Calculated properties

crystal & symmetry & case & functional & remark & result \\
\hline
PbMg$_2$As$_2$O$_8$ & R$\bar{3}$ & - & WC & doubtful: it includes the strain energy of another functional's geometry & formation energy per atom -1.76 eV per atom \\
Cs$_2$Rb$_2$KCuP$_2$ & R$\bar{3}$m & - & DFT-HSE06 & - & V/N 34.5 Å³/atom \\
SrBiCuS$_2$Se & Cmcm & - & SCAN0 & - & calculated bandgap 2.98 eV \\
Ni5Pd & P4/mmm & - & DFT (LDA) & - & magnetic moment per atom 0.53 Bohr magnetons per atom \\
Ba$_3$W$_2$O$_9$ & R$\bar{3}$m & - & GW (G0W0 from r2SCAN) & - & calculated min. direct gap 4.405 eV \\
C11H7AuIN & P-1 & at 2 GPa & rVV10 & doubtful: the cell isn't fully relaxed; without LO-TO splitting & highest optical phonon frequency at Γ 3140 cm-1 \\
HfTa$_2$VO$_8$ & C222 & - & DFT-r2SCAN & - & density 7.623 g/cm3; mean nearest-neighbour distance 1.999 Å; cell length a 5.591 Å; lattice parameter b 10.02 Å; unit-cell edge length c 5.596 Å; average nearest-neighbor distance at the 6-coordinate Ta site 1.998 Å \\
SrLaAgZn & Cm & - & DFT-r2SCAN & - & DOS near E$_F$ (about ±0.4 eV) 0.865 states/eV per atom; energy relative to the ordered Amm2 structure -2.975 meV/atom \\
ZrMoWO8 & Cm & -1.5% uniaxial strain along [010] & DFT-PBEsol & - & conduction-band effective mass 0.85 m₀ \\
BaSrLaTaO$_6$ & Cm & - & DFT-HSE06 & - & V/N 15.6 Å³/atom \\
ordered Si$_{0.5}$Ge$_{0.5}$ & P$\bar{6}$m2 & (10$\bar{1}$0) plane strained biaxially by +1.5% & DFT-HSE06 & - & V/N 21.8 Å³/atom \\
NbGaF$_3$ & Pm$\bar{3}$m & - & PET-MAD-S 1.6 (machine-learned potential) & - & formation energy per atom -1.81 eV per atom \\
A15 V3Ge & Pm-3n & - & rSCAN & - & DOS near E$_F$ (about ±0.2 eV) 1.434 states/eV per atom \\
CrFe$_5$Al$_2$ & I4/mmm & - & PBEsol+DMFT & - & largest screened d-shell local moment in the paramagnetic phase 1.926 μ_B; largest instantaneous d-shell magnetic moment 2.386 μ_B \\
Ag2BeGeSe4 & C2, no. 5 & - & DFT-r2SCAN & - & cell length a 8.389 Å; lattice parameter b 10.46 Å; unit-cell edge length c 5.932 Å; density 5.533 g/cm3; mean nearest-neighbour distance 2.362 Å \\
Lu4ZrSn3O14 & R-3m & - & DFT-PBEsol & doubtful & directional harmonic mean hole mass ⟨1/m$_h$*⟩⁻¹ 1.127 m₀ \\
RbNa2ReO4 & I-4 & - & DD-r2SCANH & - & calculated bandgap 4.64 eV \\
Co4NiAl3 & P4mm & - & MS1 & - & magnetic moment per atom 0.71 Bohr magnetons per atom \\
LaRh$_2$Ga$_2$ & P4/nmm & - & MS-B86bl & - & DOS near E$_F$ (about ±0.2 eV) 0.499 states/eV per atom \\
CCl$_2$F$_3$I & Cmce & uniaxial [001] strain of -1.2% & r2SCAN+D3(BJ) & - & directional harmonic mean hole mass ⟨1/m$_h$*⟩⁻¹ 1.393 m₀; strain energy 0.072 meV/atom; applied uniaxial stress (σ > 0 for tension) -0.096 GPa \\
Ni$_8$CuRhAl$_{10}$ & I4/mmm & (001) plane strained biaxially by +3% & DFT-PBEsol & - & DOS near E$_F$ (about ±0.4 eV) 0.423 states/eV per atom; strain energy 10.86 meV/atom; mean in-plane normal stress in the tension-positive convention 4.946 GPa \\
MgTiF$_6$ (magnesium hexafluorotitanate) & P$\bar{3}$1c & - & B3PW91 & - & calculated min. direct gap 7.176 eV \\
Fe$_4$PtNi$_5$ & C2/m & - & EAM (force field) & - & lowest Γ-point phonon frequency excluding acoustic modes (imaginary reported as negative) 75.59 cm-1 \\
InNbO4 & P2/c & - & LAK & - & optical transition energy (median) 7.232 eV \\